- RhAl [Pm-3m], argon trapped by the rhodium vacancy: PBEsol on rescaled r2SCAN geometries (remark: not checked against measurements; the small cell strains the interstitial, raising its energy) log10 of the vacancies per host atom needed to trap half of the Ar (100 °C) -82.7, log10 of the vacancies per host atom needed to trap half of the Ar (400 °C) -45.7, log10 of the vacancies per host atom needed to trap half of the Ar (800 °C) -28.6
- CoSi2 [Fm-3m], argon trapped by the cobalt vacancy: r2SCAN (remark: not checked against measurements) log10 of the vacancies per host atom needed to trap half of the Ar (100 °C) -22.3, log10 of the vacancies per host atom needed to trap half of the Ar (400 °C) -12.2, log10 of the vacancies per host atom needed to trap half of the Ar (800 °C) -7.5
- OsAl [Pm-3m], Ar trapped at a vacancy of Al: r2SCAN (remark: not checked against measurements; the small cell strains the interstitial, raising its energy; the lone vacancy reconstructs, with one Os atom moved from its own site to a site of Al) log10 of the vacancies per host atom needed to trap half of the Ar (100 °C) -84.7, log10 of the vacancies per host atom needed to trap half of the Ar (400 °C) -46.8, log10 of the vacancies per host atom needed to trap half of the Ar (800 °C) -29.2